DFT results

We ran GGA-PBEsol on SrTe₂O₆ in R3 (remark: doubtful: it includes the strain energy of another functional's geometry) and found that its ΔE_f is -1.29 eV atom⁻¹.
We ran r2SCAN+rVV10 on CrLi₂O₂ in P3̄m1 (remark: not the ground state) and found that its ΔE_f is -1.76 eV atom⁻¹.
We ran r²SCAN on GaCoRuTi in F4̄3m and found that its ΔE_f is -0.61 eV atom⁻¹.
We ran r²SCAN on RhIr₂Te₃S₆ in C2/m and found that its ΔE_f is -0.31 eV atom⁻¹.
When CdZnCa₂Ba₂S₆ in Amm2 is calculated with PBEsol+D3(BJ) (remark: doubtful: it includes the strain energy of another functional's geometry), the ΔE_f is -1.78 eV atom⁻¹.
When Ti₂HfSSe₅ in P3m1 is calculated with DFT-LDA (remark: doubtful: it includes the strain energy of another functional's geometry), the ΔE_f is -1.25 eV atom⁻¹.
We ran rev-vdW-DF2 on Sn₂Cd₃Te₅ in C2/m (remark: doubtful: it includes the strain energy of another functional's geometry) and found that its ΔE_f is -0.30 eV atom⁻¹.
When InKCl₃ in R3 is calculated with WC, the ΔE_f is -1.44 eV atom⁻¹.